Ba4Zn3In (space group Pmm2)
functional: r²SCAN
states at the Fermi level: 0.68 per eV per atom

IrZrY (space group Pnma, orthorhombic)
functional: r²SCAN
unscreened plasma energy of free electrons: 2.56 eV
least unscreened plasma energy over polarisations: 2.18 eV
lowest plasmon: 13.65 eV
sunlight absorbed by an opaque piece: 50 %
daylight through a 10 nm film: 31 %
width of hyperbolic range: 0.00 eV

LiScVCl6 (space group P-31c)
functional: r2SCAN+U
other spins edge below the valence band top: 2.03 eV
other spins edge above the conduction band bottom: 0.07 eV

InNi₂₁B₂₀ (space group Pm3̄m, cubic)
functional: r²SCAN
elastic constant (C11): 392 GPa
elastic constant (C12): 147 GPa
elastic constant (C44): 91.6 GPa

NpCaRa₂O₆ (space group C2/m, monoclinic)
functional: r2SCAN+U
energy above hull: 0.0 meV/atom
density: 8.18 g/cm³

NpSrLi₂Se₄ (space group P2/m, monoclinic)
functional: r²SCAN
nearest neighbours (Np–Se): 2.79 Å
nearest neighbours (Li–Se): 2.82 Å
nearest neighbours (Sr–Se): 3.03 Å

Sn₄Zn₃IrBa₂ (space group P4̄m2, tetragonal)
functional: r²SCAN
wavelength (dip in reflectance): 420 nm
reflectance (dip in reflectance): 44 %

TiCr₂La₂RaO₉ (space group Cmmm, orthorhombic)
functional: r2SCAN+U
electrons per atom (filled shells, Ti 3d): 1.9
band centre from the valence band top (filled shells, Ti 3d): -4.14 eV
electrons per atom (filled shells, O 2p): 5.0
band centre from the valence band top (filled shells, O 2p): -3.11 eV

TlLi₂PS₄ (space group I4̄2m, tetragonal)
functional: r2SCAN shifted to the HSE06 gap
refractive index at long wavelengths: 2.30
electronic permittivity: 5.28
refractive index at 589 nm: 2.42
birefringence at long wavelengths: 0.026
birefringence at 589 nm: 0.030
Abbe number: 14

Ba₈NSe₃S₃ (space group R3̄m, rhombohedral)
functional: r2SCAN+rVV10
states at the Fermi level per eV per atom of its element (Ba 5d): 0.16
states at the Fermi level per eV per atom of its element (N 2p): 0.14
states at the Fermi level per eV per atom of its element (Se 4p): 0.009
states at the Fermi level per eV per atom of its element (S 3p): 0.006

arsenic(V) fluoride (AsF₅) (space group P6₃/mmc, hexagonal)
functional: r2SCAN+rVV10
hole mass (in the ab plane): 20 m_e
hole mass (along c): 11 m_e

Rh₃Se₈ (space group R3̄, rhombohedral)
functional: r²SCAN
states at the Fermi level per eV per atom of its element (Rh 4d): 0.47
states at the Fermi level per eV per atom of its element (Se 4p): 0.16

SnBiS₂Cl (space group C2/m, monoclinic)
functional: HSE06
calculated band gap: 1.14 eV

PuB2O6 (space group C2)
functional: r2SCAN+rVV10 shifted to the HSE06 gap
refractive index at long wavelengths: 1.79
electronic permittivity: 3.20
refractive index at 589 nm: 1.82
birefringence at long wavelengths: 0.168
birefringence at 589 nm: 0.167
Abbe number: 30

VMgRb₂Br₆ (space group R3̄m, rhombohedral)
functional: r2SCAN+U+rVV10
energy above hull: 23 meV/atom
density: 4.03 g/cm³

Sc2RuGa (space group P4/mmm)
functional: r²SCAN
field gradient Vzz (Sc): 2.22 ×10²¹ V/m²
field gradient's asymmetry (Sc): 0.81
quadrupole coupling size (Sc): 11.8 MHz
highest NQR line (Sc): 2.35 MHz
field gradient Vzz (Ru): -3.80 ×10²¹ V/m²
field gradient's asymmetry (Ru): 0.00